First-principles data

Calculations on orthorhombic ZrBi2 in Pnnm (r2SCAN cell and atomic positions, with b > a > c) with DFT-PBEsol (remark: without dispersion, so weakly bound layers or chains may lie too far apart) yield a (ρ₀λ)_a, constant mean free path of 132 ×10⁻¹⁶ Ω m², a resistivity–mean free path product for transport along b, constant-λ approximation of 55.7 ×10⁻¹⁶ Ω m², a ρ₀λ product along c (constant mean free path approximation) of 67.7 ×10⁻¹⁶ Ω m² and a ρλ (constant λ, from direction-averaged σ) of 74.4 ×10⁻¹⁶ Ω m². With DFT-PBEsol, we obtain for tetragonal SrAu2Al2 in P4/nmm (cell and coordinates from the r²SCAN meta-GGA) a (ρ₀λ)_a, constant mean free path of 10.9 ×10⁻¹⁶ Ω m², a ρ₀λ product along c (constant mean free path approximation) of 32.5 ×10⁻¹⁶ Ω m² and a ρλ (constant λ, from direction-averaged σ) of 13.9 ×10⁻¹⁶ Ω m². Calculations on SnP in I4mm with TASK (remark: not checked against measurements) yield a (ρ₀λ)_a, constant mean free path of 9.03 ×10⁻¹⁶ Ω m², a ρ₀λ product along c (constant mean free path approximation) of 75.5 ×10⁻¹⁶ Ω m² and a directionally averaged resistivity–mean free path product, constant-λ approximation of 12.8 ×10⁻¹⁶ Ω m². Calculations on MoAl4 in Cm (r2SCAN structure, axes c < a < b) with r²SCAN with spin–orbit coupling yield a ρλ (constant λ, from direction-averaged σ) of 35.9 ×10⁻¹⁶ Ω m². With DFT-HSE06, we obtain for rhombohedral HgIn in R-3m (cell and coordinates from the r²SCAN meta-GGA) a (ρ₀λ)_a, constant mean free path of 8.58 ×10⁻¹⁶ Ω m², a ρ₀λ product along c (constant mean free path approximation) of 7.44 ×10⁻¹⁶ Ω m² and a ρλ (constant λ, from direction-averaged σ) of 8.17 ×10⁻¹⁶ Ω m². Calculations on monoclinic PdBi in P2_1/c (relaxed using the r2SCAN functional, a the shortest axis and b the longest) with DFT-r2SCAN yield a ρλ (constant λ, from direction-averaged σ) of 14.5 ×10⁻¹⁶ Ω m². With r²SCAN with spin–orbit coupling, we obtain for Heusler LiRhGa2 (cell and coordinates from the r²SCAN meta-GGA) a resistivity–mean free path product, constant-λ approximation of 8.26 ×10⁻¹⁶ Ω m². Calculations on hexagonal YCuAl in P-62m (cell and coordinates from the r²SCAN meta-GGA) with LAK yield a (ρ₀λ)_a, constant mean free path of 17.1 ×10⁻¹⁶ Ω m², a ρ₀λ product along c (constant mean free path approximation) of 11.6 ×10⁻¹⁶ Ω m² and a ρλ (constant λ, from direction-averaged σ) of 14.8 ×10⁻¹⁶ Ω m². Calculations on KHg in P-1 (r2SCAN structure, axes a < b < c) with DFT-r2SCAN yield a ρλ (constant λ, from direction-averaged σ) of 40.6 ×10⁻¹⁶ Ω m². Calculations on tetragonal TaRu in P4/mmm (cell and coordinates from the r²SCAN meta-GGA) with LAK (remark: the lattice has imaginary phonons at 295 K in one or more functionals) yield a (ρ₀λ)_a, constant mean free path of 7.55 ×10⁻¹⁶ Ω m², a ρ₀λ product along c (constant mean free path approximation) of 4.85 ×10⁻¹⁶ Ω m² and a ρλ (constant λ, from direction-averaged σ) of 6.37 ×10⁻¹⁶ Ω m². With LAK, we obtain for hexagonal MgNi3B2 in P6_422 (cell and coordinates from the r²SCAN meta-GGA) a (ρ₀λ)_a, constant mean free path of 57.2 ×10⁻¹⁶ Ω m², a ρ₀λ product along c (constant mean free path approximation) of 27.6 ×10⁻¹⁶ Ω m² and a ρλ (constant λ, from direction-averaged σ) of 42.2 ×10⁻¹⁶ Ω m². Calculations on A15 Zr3Au (cell and coordinates from the r²SCAN meta-GGA) with DFT-HSE06 yield a resistivity–mean free path product, constant-λ approximation of 15.8 ×10⁻¹⁶ Ω m². With DFT-HSE06, we obtain for La4Sb3 in I-43d (r2SCAN structure) (remark: without dispersion, so weakly bound layers or chains may lie too far apart) a resistivity–mean free path product, constant-λ approximation of 25.4 ×10⁻¹⁶ Ω m². Calculations on PbTaSe2 in P-6m2 (r2SCAN structure) with DFT-HSE06 (remark: the lattice has imaginary phonons at 295 K in one or more functionals) yield a (ρ₀λ)_a, constant mean free path of 14.7 ×10⁻¹⁶ Ω m², a ρ₀λ product along c (constant mean free path approximation) of 55.5 ×10⁻¹⁶ Ω m² and a ρλ (constant λ, from direction-averaged σ) of 19.4 ×10⁻¹⁶ Ω m². Calculations on Au3Zn (R2) (r2SCAN-optimized geometry, lattice parameters a > b > c) with DFT-r2SCAN yield a (ρ₀λ)_a, constant mean free path of 20.9 ×10⁻¹⁶ Ω m², a resistivity–mean free path product for transport along b, constant-λ approximation of 17.1 ×10⁻¹⁶ Ω m², a ρ₀λ product along c (constant mean free path approximation) of 17.8 ×10⁻¹⁶ Ω m² and a ρλ (constant λ, from direction-averaged σ) of 18.5 ×10⁻¹⁶ Ω m². With LAK, we obtain for Mg3Ru2 in P4132 (r2SCAN structure) a resistivity–mean free path product, constant-λ approximation of 32.0 ×10⁻¹⁶ Ω m². Calculations on hexagonal ZrNiGa in P-62m (cell and coordinates from the r²SCAN meta-GGA) with DFT-PBEsol yield a (ρ₀λ)_a, constant mean free path of 151 ×10⁻¹⁶ Ω m², a ρ₀λ product along c (constant mean free path approximation) of 9.23 ×10⁻¹⁶ Ω m² and a ρλ (constant λ, from direction-averaged σ) of 24.7 ×10⁻¹⁶ Ω m². With DFT-HSE06, we obtain for Pd2Si in P-62m (remark: not checked against measurements) a (ρ₀λ)_a, constant mean free path of 22.9 ×10⁻¹⁶ Ω m², a ρ₀λ product along c (constant mean free path approximation) of 14.2 ×10⁻¹⁶ Ω m² and a directionally averaged resistivity–mean free path product, constant-λ approximation of 19.0 ×10⁻¹⁶ Ω m². Calculations on hexagonal Re2N in P6_3/mmc (cell and coordinates from the r²SCAN meta-GGA) with DFT-r2SCAN yield a (ρ₀λ)_a, constant mean free path of 10.1 ×10⁻¹⁶ Ω m², a ρ₀λ product along c (constant mean free path approximation) of 13.1 ×10⁻¹⁶ Ω m² and a ρλ (constant λ, from direction-averaged σ) of 10.9 ×10⁻¹⁶ Ω m². Calculations on L12 TiIr3 with TASK (remark: not checked against measurements) yield a resistivity–mean free path product, constant-λ approximation of 8.01 ×10⁻¹⁶ Ω m². Calculations on ScRuP in P-62m (r2SCAN structure) with DFT-HSE06 yield a (ρ₀λ)_a, constant mean free path of 129 ×10⁻¹⁶ Ω m², a ρ₀λ product along c (constant mean free path approximation) of 6.78 ×10⁻¹⁶ Ω m² and a ρλ (constant λ, from direction-averaged σ) of 18.4 ×10⁻¹⁶ Ω m². Calculations on hexagonal Hf5NiSn3 in P6_3/mcm (cell and coordinates from the r²SCAN meta-GGA) with DFT-PBEsol yield a (ρ₀λ)_a, constant mean free path of 28.1 ×10⁻¹⁶ Ω m², a ρ₀λ product along c (constant mean free path approximation) of 9.29 ×10⁻¹⁶ Ω m² and a ρλ (constant λ, from direction-averaged σ) of 16.8 ×10⁻¹⁶ Ω m². Calculations on maslovite (BiPtTe) (cell and coordinates from the r²SCAN meta-GGA) with DFT-PBEsol (remark: without dispersion, so weakly bound layers or chains may lie too far apart) yield a resistivity–mean free path product, constant-λ approximation of 19.2 ×10⁻¹⁶ Ω m². With DFT-PBEsol, we obtain for hexagonal Re7B3 in P6_3mc (cell and coordinates from the r²SCAN meta-GGA) a (ρ₀λ)_a, constant mean free path of 16.6 ×10⁻¹⁶ Ω m², a ρ₀λ product along c (constant mean free path approximation) of 13.9 ×10⁻¹⁶ Ω m² and a ρλ (constant λ, from direction-averaged σ) of 15.6 ×10⁻¹⁶ Ω m². With r²SCAN with spin–orbit coupling, we obtain for hexagonal LiAu3Sn4 in P6_3mc (cell and coordinates from the r²SCAN meta-GGA) a (ρ₀λ)_a, constant mean free path of 16.6 ×10⁻¹⁶ Ω m², a ρ₀λ product along c (constant mean free path approximation) of 41.2 ×10⁻¹⁶ Ω m² and a ρλ (constant λ, from direction-averaged σ) of 20.7 ×10⁻¹⁶ Ω m². With LAK, we obtain for orthorhombic V3GeC in Cmcm (relaxed using the r2SCAN functional, a the shortest axis and b the longest) a (ρ₀λ)_a, constant mean free path of 23.6 ×10⁻¹⁶ Ω m², a resistivity–mean free path product for transport along b, constant-λ approximation of 20.2 ×10⁻¹⁶ Ω m², a ρ₀λ product along c (constant mean free path approximation) of 9.81 ×10⁻¹⁶ Ω m² and a ρλ (constant λ, from direction-averaged σ) of 15.5 ×10⁻¹⁶ Ω m². With LAK, we obtain for tetragonal Nb5Te4 in I4/m (cell and coordinates from the r²SCAN meta-GGA) a (ρ₀λ)_a, constant mean free path of 29.7 ×10⁻¹⁶ Ω m², a ρ₀λ product along c (constant mean free path approximation) of 16.3 ×10⁻¹⁶ Ω m² and a ρλ (constant λ, from direction-averaged σ) of 23.3 ×10⁻¹⁶ Ω m². With DFT-r2SCAN, we obtain for tetragonal Zr2Sb in I4/mmm (cell and coordinates from the r²SCAN meta-GGA) a (ρ₀λ)_a, constant mean free path of 14.0 ×10⁻¹⁶ Ω m², a ρ₀λ product along c (constant mean free path approximation) of 30.7 ×10⁻¹⁶ Ω m² and a ρλ (constant λ, from direction-averaged σ) of 17.1 ×10⁻¹⁶ Ω m². With DFT-HSE06, we obtain for cubic calcium in Im-3m (remark: not checked against measurements; the lattice has imaginary phonons at 295 K in one or more functionals) a resistivity–mean free path product, constant-λ approximation of 10.4 ×10⁻¹⁶ Ω m². Calculations on orthorhombic YNiSi in Pnma (at the r2SCAN equilibrium geometry, lattice constants ordered b < a < c) with DFT-r2SCAN yield a (ρ₀λ)_a, constant mean free path of 23.7 ×10⁻¹⁶ Ω m², a resistivity–mean free path product for transport along b, constant-λ approximation of 9.91 ×10⁻¹⁶ Ω m², a ρ₀λ product along c (constant mean free path approximation) of 21.7 ×10⁻¹⁶ Ω m² and a ρλ (constant λ, from direction-averaged σ) of 15.9 ×10⁻¹⁶ Ω m². With LAK, we obtain for 1T-tantalum carbosulfide (cell and coordinates from the r²SCAN meta-GGA) (remark: without dispersion, so weakly bound layers or chains may lie too far apart) a (ρ₀λ)_a, constant mean free path of 13.5 ×10⁻¹⁶ Ω m², a ρ₀λ product along c (constant mean free path approximation) of 524 ×10⁻¹⁶ Ω m² and a ρλ (constant λ, from direction-averaged σ) of 19.9 ×10⁻¹⁶ Ω m². Calculations on tetragonal Lu2CoGa8 in P4/mmm (cell and coordinates from the r²SCAN meta-GGA) with LAK yield a (ρ₀λ)_a, constant mean free path of 11.8 ×10⁻¹⁶ Ω m², a ρ₀λ product along c (constant mean free path approximation) of 29.4 ×10⁻¹⁶ Ω m² and a ρλ (constant λ, from direction-averaged σ) of 14.7 ×10⁻¹⁶ Ω m².